[r2SCAN ΔSCF] AlAs, C_As–O_As pair, charge 0, atom: C with 4 Al at 1.94 to 2.03 Å, part of the defect (remark: such values missed their lab check; one k-point can split like atoms by about 0.3 eV): C 1s BE shift referenced to the carbon-on-arsenic defect with charge -1 = 0.46 eV, initial-state C 1s binding-energy shift with respect to the C_As defect with charge -1 = 0.45 eV, core-hole screening contribution to the C 1s binding-energy shift with respect to substitutional C_As with charge -1 = 0.01 eV
[ωB97M-V//ωB97X-D3(BJ)] the gas-phase protolysis InF3 + HN(CH3)2 → In(N(CH3)2)F2 + HF: H(products) − H(reactants) at 298 K = 28.6 kJ/mol, free enthalpy of reaction ΔrG at 100 °C and 1 bar = 34.6 kJ/mol, free enthalpy of reaction ΔrG at 200 °C and 1 bar = 36.7 kJ/mol, free enthalpy of reaction ΔrG at 300 °C and 1 bar = 38.9 kJ/mol, free enthalpy of reaction ΔrG at 400 °C and 1 bar = 40.9 kJ/mol
[r²SCAN] amorphous Ga-Zn mixed oxide with a molar Ga-to-Zn ratio of 1:2, O atom (bonded to 4 Zn; 3.18 Å from the defect) at interstitial H (charge -1; as a hydroxyl; nearest metals Ga at 2.4 Å, Zn at 2.4 Å, Zn at 2.5 Å, Zn at 2.6 Å and Zn at 2.7 Å) (remark: not checked against measurements; a learned potential made the glass; metals trap two of the electrons, and in HSE06 such forms are almost never as stable as charge +1; without the cell's charged background, about 0.2 eV higher per unit of positive charge; with the core hole its sign may differ): O 1s BE shift (initial state only) vs. mean O BE of the defect-free film = -0.33 eV, O 1s BE shift (initial state only, same atom, defective minus pristine) = -0.19 eV
[optB86b-vdW on r2SCAN geometries] TiTaN2 [I41/amd, #141], vacancy-mediated migration of Ga, ordered alloy, substitutional on the N site, paired with a N vacancy (remark: the same calculation in r2SCAN missed its lab check): diffusion activation energy at constant vacancy concentration = 2.11 eV
[r2SCAN+rVV10] Ti diffusion along the coincidence interface of Cu(111) with two sheets of graphene, matched at 12:13 surface cells, rotated by 16.1°, graphene strained by -1.5% and -1.5% (remark: the same calculation in r2SCAN missed its lab check; an idealized interface): Q ∥ [-101] (incl. any defect formation) = 1.30 eV, Q ∥ [1-21] (incl. any defect formation) = 1.30 eV, activation energy difference relative to bulk diffusion, along the easiest direction = -0.67 eV, minimum Qgb plus segregation energy, relative to lattice diffusion = -0.77 eV
[r²SCAN] an In dangling bond (backed by two P and one O) with added H near the interface of Al2O3 on In-terminated InP(001), 0.3 Å into the InP from interface 2, the lower cation-terminated (001) face of InP against Al2O3 (remark: one site in one model; shallow levels aren't counted; a lower structure may be missing; a form with H as a separate proton is probably lower): defect charge q stable over the whole InP bandgap = 0.00 e
[optB88-vdW on rev-vdW-DF2 geometries] diamond(111) with each outermost C atom bearing one H, ordered monolayer of the alkene C6H12 (C-H* + R-CH=CH2 → C-CH2CH2R*, R = butyl), molecules packed at 4.56 per nm², 1 to a cell (remark: this kind of calculation missed its lab check; such changes were mostly too negative): work function change upon coating (vacuum level shift, no band bending) = -0.41 eV
[HSE] zinc-blende BN, migration of the vanadium interstitial, path: the lowest for long-range travel, charge +2 (remark: a change of spin could lower the barrier; a rival form or path lies close; not checked against measurements): migration volume (positive if pressure raises the barrier) = -1.3 Å^3, minimum ∂Em/∂ε_biax over orientations, (001) plane, tensile strain positive = 47 meV/%, strain derivative of the migration barrier for biaxial strain in the (001) plane (tensile positive), maximum over orientations = 56 meV/%, (∂Em/∂ε)_min over orientations, uniaxial stress along [110], tension positive = -59 meV/%, max. dE_m/dε over orientations (uniaxial stress ∥ [110], tensile ε > 0) = 106 meV/%
[DD-r2SCAN] bixbyite In2O3, Ge_In–N_O pair, ground-state configuration in each charge state (remark: not checked against measurements): P_min (q = 0), lowest principal value of the elastic dipole tensor Pij (P > 0 for expansion) = -11.5 eV, median of the three elastic dipole tensor eigenvalues for the defect with charge 0 (positive when the crystal tends to expand) = -11.2 eV, largest eigenvalue of the defect force-dipole tensor at charge 0 (positive when the defect expands the lattice) = -8.0 eV
[HISS] O3≡Si• dangling bond near the SiO2/Si0.75Ge0.25(110) interface, with the Si0.75Ge0.25 pseudomorphically strained to Si, 4.3 Å into the amorphous SiO2 from interface 2, total charge 0, reaction: Si-Cl + H2O → Si-OH + HCl (remark: one path at one site in one model; an end point may not be fully relaxed; the path dips below its start; not checked against measurements): initial state (IS) energy with the noninteracting neutral passivated defect and H2O gas molecule as the reference = -0.01 eV
[a mean-field microkinetic model on RPBE//rev-vdW-DF2 (worse than guessing on published processes)] thermal ALD of ZrSi2 on ZrSi2(021) with Si termination (lattice axes c < a < b), ZrF4 then SiH4, doses: 10 Pa for 2 s then 100 Pa for 10 s, with 5 s purges (remark: this model missed its lab check; some by-products' volatility is assumed; no growth of ZrSi2; that may be false, as this functional puts deposition too far uphill): net Si growth per cycle at 400 °C = 0.021 atoms/nm², net Zr growth per cycle at 400 °C = 0.012 atoms/nm²
[rev-vdW-DF2] clean (10-10) facet of AlN, ordered monolayer of the sulfonic acid C18H38O3S (R-SO3H → RSO3* + H*, R = octadecyl, H* on a surface anion), molecules packed at 3.24 per nm², 1 to a cell (remark: this kind of calculation missed its lab check; such tilts were far too large): chain tilt angle from the surface normal = 51 °
[r²SCAN] an O vacancy near the interface of SiO2 on the polar faces of Al0.25Ga0.75N, 3.6 Å into the amorphous SiO2 from interface 1, the metal face, (0001), of Al0.25Ga0.75N against SiO2, at a site bonded to 2 Si, Fermi level at the VBM of Al0.25Ga0.75N, against O2 molecules (remark: one site in one model; not checked against measurements): defect formation energy in charge state +2 = 2.01 eV, defect formation energy in charge state +1 = 3.89 eV, defect formation energy in charge state 0 = 6.34 eV
[transition-state theory on HSE06-D3(BJ)//r2SCAN+rVV10 with a CCSD(T) cluster correction] α-quartz SiO2(10-10) at 7.6 vicinal silanol groups/nm², etch step (*O)SiF3 + HF(g) + NH3(g) → *OH + NH3(g) + SiF4(g) (HF breaking the last Si-O back bond, with NH3 as the proton's relay; once the site has reacted with 2 HF), lateral cell size: 1.31 nm² (remark: r2SCAN+rVV10 missed its lab check on barriers; a higher saddle may lie on the way; a proton is already shared or passed in the adsorbed state): log10 of the rate constant in s⁻¹ for passage from the adsorbed state through the TS at 25 °C = -11.5, log10 of the rate constant in s⁻¹ for passage from the adsorbed state through the TS at 250 °C = -1.1, log10 of the rate constant in s⁻¹ for passage from the adsorbed state through the TS at 600 °C = 4.5
[a mean-field microkinetic model on r2SCAN+rVV10//rev-vdW-DF2 (worse than guessing on published processes)] nickel thermal ALD on Ni(111), precursor Ni(CH2CHCH2)2, second reactant HI, third reactant H2, doses: 10 Pa for 2 s then 100 Pa for 10 s then 100 Pa for 10 s, with 5 s purges (remark: this model missed its lab check; the model has no sink for the precursor's carbon, so any that stays limits growth; self-limited growth, with solid C favoured): net Ni growth per cycle at 100 °C = 0.16 atoms/nm²
[transition-state theory on rev-vdW-DF2//r2SCAN+rVV10] β-Si3N4(0001) with 6.0 OH and 6.0 NH per nm², reaction O-H* + InMe3 → O-InMe2* + CH4 (first ligand exchange), 1.50 nm² cell (remark: r2SCAN+rVV10 missed its lab check on barriers): decadic logarithm of the rate of passage over the barrier (s⁻¹ per empty site) starting from gas at 1 Torr and 100 °C = 3.5, decadic logarithm of the rate of passage over the barrier (s⁻¹ per empty site) starting from gas at 1 Torr and 200 °C = 3.0, decadic logarithm of the rate of passage over the barrier (s⁻¹ per empty site) starting from gas at 1 Torr and 300 °C = 2.6, decadic logarithm of the rate of passage over the barrier (s⁻¹ per empty site) starting from gas at 1 Torr and 400 °C = 2.5, lg(k/s⁻¹) for passage over the barrier from the adsorbed state at 100 °C = 7.7, lg(k/s⁻¹) for passage over the barrier from the adsorbed state at 200 °C = 8.9
[HSE] vacant O site in amorphous In–Sn–Zn oxide (In:Sn:Zn = 1:1:1), mean over 3 sites with 2 In + 1 Sn + 1 Zn around the O site, Fermi level at the conduction band minimum, against ½O2 (remark: a learned potential made the glass; not checked against measurements): formation energy in charge state +2 = 2.94 eV
[r2SCAN on HSE06 geometries] anatase TiO2, N_O–Y_Ti pair, charge +1, spin 1/2, about Cs symmetry, nucleus: N with 1 O at 1.34 Å, 2 Ti at 1.98 to 2.13 Å and 1 Y at 2.42 Å, part of the defect and with the most spin (remark: in a test radical the isotropic part was over 25% off the all-electron value): a_iso(¹⁴N) = 44.1 MHz, ¹⁴N anisotropic hyperfine constant b (A∥ = a + 2b) = 35.5 MHz
[r²SCAN] Ge, In_Ge–H_i pair, ground-state configuration in each charge state: P_min (q = 0), lowest principal value of the elastic dipole tensor Pij (P > 0 for expansion) = 8.6 eV, median of the three elastic dipole tensor eigenvalues for the defect with charge 0 (positive when the crystal tends to expand) = 9.2 eV, largest eigenvalue of the defect force-dipole tensor at charge 0 (positive when the defect expands the lattice) = 10.3 eV
[r2SCAN ΔSCF] InP, Se_P–H_i pair, charge 0, atom: P with 4 In at 2.53 to 2.57 Å, 3.1 Å from the defect (remark: such values missed their lab check, which had only other elements; one k-point can split like atoms by about 0.3 eV): P 2p XPS chemical shift relative to the defect-free host = -0.15 eV, initial-state component of the phosphorus 2p XPS chemical shift, referenced to the defect-free host = -0.15 eV, screening contribution to the P 2p binding-energy shift with respect to the pristine crystal = 0.00 eV
[ωB97X-D3(BJ)] the gas-phase ligand exchange HfI4 + SiH(CH3)3 → HfHI3 + SiI(CH3)3: entropy change of the reaction at 298 K and 1 bar = 21.4 J/(mol K), reaction zero-point energy change ΔE_ZPE = -3.4 kJ/mol
[r2SCAN+rVV10//rev-vdW-DF2] surface reaction BH2N(C(CH3)(NCH3))(CH3)(ads) → Me-amd(ads) + BH2(ads) on Rh(111), Me-amd: N,N'-dimethylacetamidinate (remark: the same calculation in rev-vdW-DF2 missed its lab check; a lower, chelated state may have been missed; the slab's lower magnetic state isn't used): ETS − EIS, with the adsorbed reactant as initial state = 0.86 eV
[LAK on r2SCAN geometries] amorphous In-Ga oxide (In:Ga = 2:1), O atom (bonded to 2 In and 1 Ga; 3.99 Å from the defect) (the lower in coupling of 2 such) at an O vacancy holding one H (charge -1; as H on metal; the missing O was bonded to 4 In; nearest metals In at 2.0 Å, In at 2.2 Å, In at 2.4 Å, In at 2.6 Å and Ga at 3.4 Å) (remark: such values missed their lab check; a learned potential made the glass; it may ionize in a larger cell; metals trap two of the electrons, and in HSE06 such forms are almost never as stable as charge +1; includes a lasting rearrangement of the glass): oxygen-17 quadrupolar coupling C_Q = 4.99 MHz
[ωB97X-D3(BJ)] the product complex of the gas-phase ligand exchange TaH3I2 + SiH4 → TaH4I + SiH3I, singlet: entropy relative to the separated reactants at 298 K and 1 bar = -162.7 J/(mol K), r(Ta–Si) for the extra bond linking the two reactants = 2.67 Å, Mayer bond index of the additional Ta–Si bond joining the two reactants = 0.42, r(Ta–H) for the extra bond linking the two reactants = 1.99 Å, Mayer bond index of the additional Ta–H bond joining the two reactants = 0.26, Σq_Hirshfeld (atoms of reactant 1) = -0.07 e